Computed values

Task: estimate the MACE-MPA-0 (machine-learned potential) result for the Mg2OS(110) surface (space group P4/mmm) (t_film = 4.9 Å).
Answer: surface energy σ 0.01 J m-2

Q: What does vdW-DF-cx give for GeO4Si (space group C2221) (remark: doubtful: it includes the strain energy of another functional's geometry)?
A: The heat of formation is -2.09 eV atom⁻¹.

Q: What does r2SCAN give for a sheet of As2Se3 (remark: doubtful: it includes the strain energy of another functional's geometry)?
A: The heat of formation is -0.10 eV atom⁻¹.

Q: What does r2SCAN give for a neutral O vacancy in rutile VO2 (space group P42/mnm) (24-atom cell, O-rich) (remark: doubtful: it includes the strain energy of another functional's geometry)?
A: The formation enthalpy is 3.05 eV.

Task: estimate the Stillinger-Weber (force field) result for the SSeZn2(010) surface (space group Pmc21) (t_film = 20.5 Å).
Answer: surface energy σ 0.86 J m-2

Q: What does r2SCAN give for Zr-site Hf in Ga4Ti2Zr (space group I4/mmm) (on 1 of 4 sublattice sites)?
A: The density of states within about 0.4 eV of the Fermi energy is 0.607 states/eV per atom.

Task: estimate the r2SCAN result for Ag6AuPd (space group P4/mmm).
Answer: unit-cell edge length a 4.081 Å and unit cell dimension c 8.154 Å

Task: estimate the PBEsol result for BrCl2H2KO (space group Pc) (remark: doubtful).
Answer: harmonic mean of the directional hole effective masses 3.295 m₀

Q: What does r2SCAN give for Cu6NiPt (space group P-6m2)?
A: The heat of formation is -0.04 eV atom⁻¹.

Task: estimate the PBE result for a neutral Si monovacancy in alpha-cristobalite silica (supercell of 24 atoms).
Answer: mean outward relaxation of the nearest neighbours around the defect -0.175 Å and largest displacement magnitude among host-lattice atoms 0.500 Å

Task: estimate the PBE result for PdPtTe2 (space group R3m).
Answer: volume 23.7 Å³/atom

Q: What does AM05 give for a neutral Bi vacancy (site 2 of 4) in Bi2Se (space group P-3m1) (36-atom cell) (remark: doubtful)?
A: The density of states within about 0.4 eV of the Fermi energy is 0.389 states/eV per atom.

Task: estimate the LDA+U result for the GeO4Ti(001) surface (space group I41/a) (t_film = 7.7 Å) (remark: doubtful: it includes the strain energy of another functional's geometry).
Answer: surface energy σ 0.95 J m-2

Task: estimate the SevenNet-0 (machine-learned potential) result for LiScTe2 (space group R3m).
Answer: heat of formation -1.01 eV atom⁻¹

Q: What does PBE+D3(BJ) give for a sheet of GaS (gallium(II) sulfide) (space group R-3m) (3-layer slab)?
A: The electron affinity χ is 4.00 eV.

Q: What does LAK give for MoNbSi6Ti (space group P2)?
A: The density of states within about 0.4 eV of the Fermi energy is 0.296 states/eV per atom.

Task: estimate the PBE+D3(BJ) result for a sheet of Bi2S3Sb2SeTe2 (space group Pm) (2-layer slab).
Answer: harmonic mean of the directional hole effective masses 0.516 m₀

Task: estimate the PBE result for the (010) surface of CuGaSSe (space group Cc) (11.7 Å film).
Answer: surface energy σ 0.34 J m-2

Task: estimate the PBEsol result for WSiC2 (space group P3m1) (under -0.5% of biaxial strain in the (0001) plane (on the ordered crystal's own axes)).
Answer: unit-cell edge length a 3.077 Å and unit cell dimension c 11.11 Å

Task: estimate the r2SCAN+rVV10 result for the (100) surface of MoSi2-type FeAl2 (space group I4/mmm) (8.9 Å film) (remark: doubtful: it includes the strain energy of another functional's geometry).
Answer: surface energy σ 3.07 J m-2

Q: What does PBE+D3 give for O-site N in rutile germanium dioxide (on 1 of 16 sublattice sites) (remark: doubtful: it includes the strain energy of another functional's geometry)?
A: The substitution energy E_sub is 3.92 eV.

Task: estimate the MACE-MPA-0 (machine-learned potential) result for CoFeLi2O4 (space group C2/m).
Answer: volume 9.2 Å³/atom

Q: What does MS2 give for the monoclinic cobalt monogermanide(100) surface (t_film = 5.7 Å)?
A: The vacuum work function is 4.54 eV.

Task: estimate the r2SCAN result for the Co3Ni2(001) surface (space group C2/m) (t_film = 11.6 Å).
Answer: vacuum work function 4.39 eV

Q: What does MACE-MPA-0 (machine-learned potential) give for a neutral O monovacancy (site 1 of 6) in AlGaIn2O6 (space group Cm) (relative to the pure elements, supercell of 30 atoms)?
A: The formation enthalpy is 4.68 eV.

Q: What does PBE give for the CaMg2Sb2(10-11) surface (space group P-3m1) (t_film = 14.2 Å)?
A: The theoretical E_gap is 1.06 eV.

Q: What does revTPSS give for the Al2AsP(11-20) surface (space group R3m) (t_film = 5.9 Å)?
A: The theoretical smallest direct gap is 0.339 eV.

Task: estimate the PBEsol result for the BaSn(100) surface (space group Cmcm) (t_film = 8.1 Å).
Answer: vacuum work function 3.16 eV

Task: estimate the PBE result for a neutral vanadium monovacancy in CoV2O6 (cobalt metavanadate) (space group C2/m) (relative to the pure elements, supercell of 27 atoms) (remark: doubtful: it includes the strain energy of another functional's geometry).
Answer: formation enthalpy 9.03 eV

Task: estimate the LDA result for NbS2Te2Zr (space group P2/m).
Answer: density of states within about 0.2 eV of the Fermi energy 0.550 states/eV per atom

Task: estimate the PBEsol result for a sheet of Ge2HSn2 (Br substitution at the outermost H sites).
Answer: vacuum work function 5.67 eV

Task: estimate the PBE result for γ-Ge3N4 (space group Fd-3m) (remark: doubtful: it includes the strain energy of another functional's geometry).
Answer: heat of formation 0.07 eV atom⁻¹
As measured, Ge3N4 (phase not stated) has a formation enthalpy of -61.9 kJ/mol (298 K).